DFT results

Interstitial B at the 30° Shockley partial in Si (Fd-3m) (Burgers vector 1/6⟨112⟩, line along ⟨110⟩, glide plane (111), core structure: glide set, with its core atoms paired along the line, one defect per 15.4 Å of line) was studied in HSE06 on r2SCAN geometries (remark: the same calculation in r2SCAN missed its lab check), where its defect–dislocation binding energy at EF = EV + 0.16 eV, positive for attraction equals 0.80 eV and its defect–dislocation binding energy at EF = EV + 1.11 eV, positive for attraction equals 1.56 eV.